Calculated properties

Compound & Space group & Case & Method & Remark & B0 [GPa] & observed \\
\hline
Si6Sn2CGe3 & Fmm2 & - & MACE-MPA-0 (machine-learned potential) & - & 49 & - \\
B4AsP3 & P-43m, cubic & - & r2SCAN & - & 163 & - \\
CdGe2Br6 & C2/m, monoclinic & - & rVV10 & - & 21 & - \\
NiPtZr2Ge2 & R3m, rhombohedral & - & PBEsol & - & 154 & - \\
LuNbS4 & P2/c & - & PET-MAD-S 1.6 (machine-learned potential) & - & 81 & - \\
Ni2LaMgP2 & P-3m1, trigonal & - & HSE06 & - & 124 & - \\
Ca2N2Se & C2/c & - & PBEsol & - & 40 & - \\
CuScOS & P4/nmm, tetragonal & - & PBEsol & - & 111 & - \\
Al2Ba2Se5 & P-3m1, trigonal & - & SevenNet-l3i5+D3(BJ) (machine-learned potential) & - & 44 & - \\
CuAuZr & P-6m2, hexagonal & - & MACE-MPA-0 (machine-learned potential) & - & 135 & - \\
InAuY2 & P4/mmm, tetragonal & - & PET-OMAD-S (machine-learned potential) & - & 70 & - \\
Sc2Te3 & C2/c & - & PET-OMAD-S (machine-learned potential) & - & 40 & - \\
YLaIn4 & F-43m, cubic & - & HSE03 & - & 61 & - \\
AlZrB4 & Pmma, orthorhombic & 2 + 2 superlattice & HSE06 & - & 228 & - \\
V2TaN3 & P6_3mc, hexagonal & - & MACE-MPA-0 (machine-learned potential) & doubtful: it relaxed to a cell whose proportions differ from the given one's by over 8% & 202 & - \\
V2CdMgO7 & C2, monoclinic & - & PET-OMAD-S (machine-learned potential) & - & 93 & - \\
AgW4 & I4/mmm, tetragonal & - & EAM (force field) & doubtful: it relaxed to a cell whose proportions differ from the given one's by over 8% & 258 & - \\
La2BiSb2 & Immm & - & r2SCAN & - & 56 & - \\
MgIn2HfO6 & R3 & - & MACE-MPA-0 (machine-learned potential) & - & 148 & - \\
AlSc2N3 & Pmmm, orthorhombic & - & LDA & - & 237 & - \\
Ta3PdZn2 & P4/mmm & - & PET-OMat-S (machine-learned potential) & - & 166 & - \\
CuAu-type InCuS2 & - & - & PBEsol & - & 77 & InCuS2 (chalcopyrite, I-42d): bulk modulus = 71.1 GPa \\
MgTaPt2 & P4/mmm & - & r2SCAN & - & 177 & - \\
PbSrCl4 & P4/mmm, tetragonal & - & LDA & - & 47 & - \\
Cd2V2O7 & C2/m & - & PBEsol & - & 94 & - \\
AlInBAs3 & Cm, monoclinic & - & PET-MAD-S 1.6 (machine-learned potential) & - & 76 & - \\
GaZnAu2Mg & P3m1, trigonal & - & PET-MAD-S 1.6 (machine-learned potential) & - & 84 & - \\
Co4Sb3AsS4 & P1, triclinic & - & PET-OMat-S+D3(BJ) (machine-learned potential) & - & 136 & - \\
CsRbK2Au2Bi2 & Pm & - & MACE-MPA-0+D3(BJ) (machine-learned potential) & - & 18 & - \\
CTiV & P-3m1, trigonal & 2 + 2 superlattice & PBEsol & - & 183 & - \\
Sn2TiBa3O9 & P-3m1, trigonal & - & rigid-ion Morse (force field) & - & 157 & - \\
KRb3Li2Bi2 & Pm & - & MACE-MPA-0 (machine-learned potential) & - & 12 & - \\